Calculated properties

* monoclinic HfO2 (space group P21/c), substitutional Pd on the Hf site, total magnetic moment 1 μB for q = -1 and 0 μB for q = -2, metastable configuration at q = -2: r2SCAN meta-GGA (remark: a lower electronic state was found; the host also self-traps holes; such energies were too low in their lab check) vertical transition energy for radiative hole capture, initial charge state -2 1.84 eV, vertical optical transition energy for hole ionization at q = -1 3.79 eV
* (111) surface of germanium with every outermost atom terminated by a single hydrogen atom, etch step (*Ge)3GeF + HF(g) + HF(g) → (*Ge)2GeF2 + *GeH + HF(g) (HF breaking the Ge-Ge back bond, with a second HF as the proton's relay), periodic slab with a lateral area of 1.25 nm²: r2SCAN+rVV10 ΔZPE‡ (relative to the adsorbed state) -0.18 eV, zero-point vibrational energy (ZPVE) contribution to the transition state energy relative to isolated reactants -0.03 eV, zero-point vibrational energy (ZPVE) correction to the coadsorption energy of the two unreacted molecules 0.15 eV, change in zero-point energy from isolated reactants to isolated products 0.01 eV
* amorphous indium gallium zinc oxide with an atomic ratio of In:Ga:Zn = 1:3:6, Ga atom (neighbours O at 1.85, 1.85 and 1.88 Å; nearest metal Zn at 2.79 Å; 1.74 Å from the defect) with the most spin in its sphere at an O vacancy (charge +1; the missing O was bonded to 1 Ga and 2 Zn; nearest metals Zn at 1.7 Å, Ga at 1.7 Å, Zn at 2.3 Å, Zn at 2.6 Å and Ga at 3.3 Å): r2SCAN meta-GGA (remark: a learned potential made the glass; this form is never the stable one in HSE06) s-projected atomic spin population (PAW sphere) 0.077 electrons, on-site p spin magnetisation within the PAW radius 0.101 electrons, net spin of d character in the atom's projector augmented-wave sphere 0.007 electrons
* amorphous InGaZnO4 quenched at 270 K/ps, Ga atom (bonded to 4 O; to 5 O without the defect; 2.36 Å from the defect) at an O vacancy holding two H (charge 0; as two H on metals; the missing O was bonded to 2 In and 2 Ga; nearest metals Ga at 1.8 Å, In at 2.1 Å, Ga at 2.4 Å, In at 2.5 Å and In at 3.6 Å): r2SCAN meta-GGA (remark: not checked against measurements; a learned potential made the glass; with the core hole its sign may differ) initial-state contribution to the Ga 1s binding energy shift from the average over Ga atoms in the defect-free film 0.57 eV, change in the atom's initial-state Ga 1s binding energy on introducing the defect 0.27 eV
* gaseous MoBr(CO), name: bromo(carbonyl)molybdenum: CCSD(T)//ωB97X-D3(BJ) (remark: not checked against measurements) vertical ionization energy 8.41 eV, IE_ad 7.99 eV, EA_v 1.21 eV, electron affinity (adiabatic) 1.56 eV, vertical detachment energy (VDE) of the anion 1.86 eV
* aqueous conversion of [VO2(H3PO4)(H2O)3]⁺ (octahedral, singlet, ligand bound by 1 phosphoryl O, protonated at phosphoryl O ×3) to [VO(H2PO4)(OH)(H2O)3]⁺ (octahedral, singlet, ligand bound by 1 phosphoryl O, protonated at phosphoryl O ×2), balanced by liquid water; ligand, in any protonation state: phosphate: ωB97M-V/SMD//B3LYP-D4 with 12 explicit outer waters and a learned potential's vibrations (remark: not checked against measurements; unsure by about 10 kJ/mol; a species often fell apart among outer waters) standard Gibbs free energy change at 25 °C 1.0 kJ/mol
* Si, substitutional Fe, charge -1, spin 5/2, about Td symmetry, nucleus: Si with 4 Si at 2.34 to 2.36 Å, 3.86 Å from the atom with the most spin, mean of 12 alike: DD-PBE0 on HSE06 geometries ∫(ρ↑ − ρ↓) dV over the atom's Voronoi cell 0.032 electrons
* cubic Al (space group Fm-3m), free-standing (100) nanofilm (thickness 1.79 nm), [011] transport, 9 ML slab, 300 K: PBEsol on rescaled r2SCAN geometries (remark: not checked against measurements) width-normalized ballistic conductance 32.4 G₀/nm, ballistic Landauer conductance per cross-sectional area G/A 1.39 ×10¹⁵ S/m², (G_bal/A)/(G_bal/A)_bulk 0.954, conductivity relative to bulk at the same constant relaxation time 0.892